formula; space group; case; functional; remark; result
PrScO3 with the perovskite structure; -; fully relaxed, space group Pnma; r²SCAN+rVV10; "not checked against measurements; 4f levels left out"; "oxygen character of the valence-band-edge states 0.95; CBM Sc fraction 0.77; CBM Pr fraction 0.13; CBM O fraction 0.10"
wurtzite GaN:Be (6.25% of cation sites) with compensating N vacancies (2.08% of N sites); -; fully relaxed Ga45Be3N47 supercell, one special quasi-random structure; LDA; the same calculation in r2SCAN+rVV10 missed its lab check; "ε∞ perpendicular to c 5.75; ε∞ parallel to c 5.99"
RhCl3 + NH3 → RhH(NH2)Cl3 (gas phase, oxidative addition); -; -; ωB97M-V on a saddle from the learned potential OrbMol-v2; "not checked against measurements; DFT didn't confirm this saddle; a ground state's spin is unsure"; Eel(TS) − ΣE_el(isolated reactants) for the singlet path 128.0 kJ mol⁻¹
monoclinic HfO2; P21/c; N on O's site next to S on O's site, charge +1, on the O site with 3 Hf at 2.04 to 2.14 Å, atom: N with 1 S at 1.72 Å and 3 Hf at 2.11 to 2.22 Å, part of the defect; HSE06 ΔSCF on r²SCAN geometries; such values missed their lab check; ΔEB(N 1s) relative to N_O (q = -1) 1.98 eV
gaseous RhF(CO)3; -; name: tricarbonylfluororhodium; ωB97X-D3(BJ); -; "Rh-F internuclear distance 1.953 angstrom; shortest central atom–ligand distance d(Rh–C) 1.851 angstrom; maximum Rh–C distance (central atom to ligand) 1.958 angstrom; narrowest C–Rh–C angle 92 deg; widest C–Rh–C angle 175 deg; θ_min(C–Rh–F) 88 deg"
InGaZnO4 (amorphous, quench rate = 3 K/ps); -; "O atom (bonded to 3 In and 1 Zn; 3.47 Å from the defect) at an O vacancy holding one H (charge -1; as H on metal; the missing O was bonded to 1 In, 1 Ga and 2 Zn; nearest metals Ga at 1.7 Å, Zn at 1.9 Å, In at 2.4 Å, Zn at 2.5 Å and Ga at 3.5 Å)"; r2SCAN; "not checked against measurements; a learned potential made the glass; it may ionize in a larger cell; metals trap two of the electrons, and in HSE06 such forms are almost never as stable as charge +1; without the cell's charged background, about 0.2 eV higher per unit of positive charge; with the core hole its sign may differ"; "initial-state ΔBE(O 1s) vs. the O mean in the defect-free film -0.13 eV; initial-state chemical shift of the O 1s XPS binding energy from the same atom's defect-free value 0.04 eV"
Cl_O defect in amorphous Ga2O3; -; charge -1, as a chloride ion, with two electrons trapped near it, with Cl bonded to Ga at 2.33 Å; r2SCAN; "a learned potential made the glass; the ion has left its site, so it's more like an interstitial near a neutral vacancy"; "highest local vibrational mode frequency of the defect (harmonic, frozen host) 299 cm^-1; QTAIM charge of that Cl atom -0.71 e"
the reaction Ru(PhEt)(chd)* → Ru(PhEt)* + chd* on Ru(0001) precovered with 1.3 PhEt per nm²; -; 1.59 nm² cell, PhEt: ethylbenzene, chd: 1,3-cyclohexadiene; RPBE//rev-vdW-DF2; "the path may rise further; only an estimate, as no saddle converged; the reactant is unbound in this method, so this means little"; ETS − EIS, with the adsorbed reactant as initial state 1.23 eV
Cu2O(100) surface bearing 5.6 bridging OH groups per nm², representing the native oxide of copper; -; "reaction Ru(EtCp)(NC4H4) → C11H12NRu* + H* (by C-H scission; Ru(EtCp)(NC4H4) = (ethylcyclopentadienyl)(pyrrolyl)ruthenium), supercell area of 1.43 nm²"; optB88-vdW//r²SCAN+rVV10; r2SCAN+rVV10 missed its lab check on barriers; "surface reaction barrier starting from the adsorbed state 1.60 eV; apparent activation energy relative to the separated reactants 0.39 eV"
adsorbate-free W(100); -; one impact of a neutral 8 eV He atom, incidence along the surface normal, impact parameters of 1.87 Å and 1.94 Å with respect to two first-layer W atoms, surface temperature 0 K, depth counted downward from the top host atom; r²SCAN molecular dynamics; one trajectory, not a mean; "kinetic energy of the impinging particle at a simulation time of 0.7 fs 7.91 eV; kinetic energy of the impinging particle at a simulation time of 4 fs 7.70 eV; kinetic energy of the impinging particle at a simulation time of 7.4 fs 7.18 eV; kinetic energy of the impinging particle at a simulation time of 11 fs 6.07 eV; kinetic energy of the impinging particle at a simulation time of 15.1 fs 4.16 eV; kinetic energy of the impinging particle at a simulation time of 21.1 fs 0.32 eV"
H/Si(001)-(2×1); -; reaction SiH3(g) + H* → SiH4(g) (abstraction by a radical) at a surface Ge atom next to Ge, surface supercell of 2.36 nm²; transition-state theory on rev-vdW-DF2//r²SCAN+rVV10; r2SCAN+rVV10 missed its lab check on barriers; "log10 of the rate in s⁻¹ per unoccupied site for gas-phase reactant at 1 Torr crossing the barrier at 400 °C 4.0; log10 of the rate in s⁻¹ per unoccupied site for gas-phase reactant at 1 Torr crossing the barrier at 600 °C 4.0; log10 of the rate in s⁻¹ per unoccupied site for gas-phase reactant at 1 Torr crossing the barrier at 800 °C 4.1; log10 of the rate in s⁻¹ per unoccupied site for gas-phase reactant at 1 Torr crossing the barrier at 1000 °C 4.1"
single Zn atom on free-standing pristine h-BN monolayer; -; where the adatom comes to rest; r²SCAN+rVV10; this method missed its lab check; vertical distance from the sheet midplane 3.24 angstrom
beta-Si3N4; -; Mg–vacancy defect pair (Mg_Si–V_N), lowest-energy structure taken separately for each charge; HSE06; "it may have changed its form; not checked against measurements"; change in defect formation energy at +2% biaxial strain in the (001) plane for charge state +1, with the Fermi level at the VBM -826 meV
isolated neutral V–Ir atom pair; -; collision: head-on, energy: CM frame, electronic state: lowest found; scalar-relativistic MP2; "not checked against measurements; lacks spin-orbit coupling, which matters here"; turning-point distance for a collision energy of 100 eV 1.047 angstrom
MoO(OH)Cl* → Mo(OH)Cl* + O* on the Mo/N-terminated β-Mo2N(001) surface; -; -; RPBE//rev-vdW-DF2; this method puts whole depositions too far uphill; reaction energy with each species adsorbed separately 0.74 eV
gaseous Ti(SiCl3)Cl2; -; name: dichloro(trichlorosilyl)titanium; ωB97M-V//ωB97X-D3(BJ); not checked against measurements; electron affinity E(optimized neutral) − E(optimized anion) 2.49 eV
amorphous In-Ga-Zn oxide (In:Ga:Zn = 3:1:2); -; "In atom (bonded to 5 O; 3.35 Å from the defect) at an O vacancy holding one H (charge +1; as H on metal; the missing O was bonded to 3 In; nearest metals In at 2.0 Å, In at 2.3 Å, In at 2.5 Å, Zn at 3.6 Å and In at 3.7 Å)"; LAK on r²SCAN geometries; "such values missed their lab check, which had only other elements; a learned potential made the glass"; indium-115 quadrupolar coupling C_Q 152 MHz
freestanding BiOCl monolayer with one Cl vacancy; -; -; r²SCAN+rVV10; -; stable defect charge q (EF = midgap) 1 e
hydroxylated MgO(111), with 13.1 bridging OH per nm²; -; band of the umbrella of CH3 bonded to Si (3 modes per cell) at the reacting site after the step O-H* + SiMe3(NMe2) → O-SiMe3* + HNMe2, 0.9 nm² cell; PBEsol; "such values missed their lab check in r2SCAN+rVV10; the product may have lower forms"; harmonic freq. (intensity-weighted avg.) 1189 cm^-1
the reaction MoO2I2* + Si(CH3)3* → MoO2I* + SiI(CH3)3* on Mo(110); -; -; harmonic transition-state theory on rev-vdW-DF2; "this method missed its lab check on barriers; a bond is so stretched that an adsorbate may be little more than its pieces"; log₁₀(k_−1/s⁻¹), reverse step, per site with θ = 1 for each reacting adsorbate, T = 300 °C 5.4
Sc- and F-doped o-ZrO2 (Pca2₁), Sc on 6.25% of cation sites and F on 3.12% of anion sites; -; mechanically free, single SQS configuration Zr30Sc2O62F2, uniform polarization flip, spacer layers turn polar and polar layers turn into spacers; LDA; not checked against measurements; "relative energy of the reversed state (initial state = 0, dopants not redistributed) 35.6 meV per formula unit; half of the polarisation reversal 2P_s along the c-axis 54.2 μC/cm2"
hydroxylated α-cristobalite SiO2(101) (single silanols, 4.9 OH/nm²); -; reaction O-H* + NbCl5 → O-NbCl4* + HCl (first ligand exchange), simulation cell of area 1.63 nm²; transition-state theory on r²SCAN+rVV10; this method missed its lab check on barriers; "log10 of the gas-surface reaction rate per available site (s⁻¹) at a reactant partial pressure of 1 Torr and 300 °C 4.1; log10 of the gas-surface reaction rate per available site (s⁻¹) at a reactant partial pressure of 1 Torr and 400 °C 3.4; log10 k for the surface reaction of the adsorbed reactant (k in s⁻¹, 100 °C) 5.5; log10 k for the surface reaction of the adsorbed reactant (k in s⁻¹, 200 °C) 7.0; log10 k for the surface reaction of the adsorbed reactant (k in s⁻¹, 300 °C) 8.0; log10 k for the surface reaction of the adsorbed reactant (k in s⁻¹, 400 °C) 8.6"
O interstitial in 1:3:6 (In:Ga:Zn) amorphous In-Ga-Zn oxide; -; at a site where it rests at charge 0 as a peroxide ion, with O bonded to Zn at 1.97 Å, In at 2.19 Å, and O bonded to Ga at 1.86 Å, Zn at 2.13 Å, Zn at 2.23 Å; r2SCAN; "a learned potential made the glass; not checked against measurements, and a related check on crystals missed; one site in one model"; (0/2−) level relative to the valence band maximum 0.41 eV
AlN (wurtzite), Zn content 8.33% and Zr content 8.33% of cation sites; -; (0001) layer biaxially strained by -3%, one Al40Zn4Zr4N48 quasirandom cell, no configurational averaging; r²SCAN+rVV10; -; "effective coordination of Al atoms 4.0; mean bond length at Al sites 1.868 angstrom; effective coordination of Zn atoms 4.0; mean bond length at Zn sites 2.002 angstrom; effective coordination of Zr atoms 4.0; mean bond length at Zr sites 2.031 angstrom"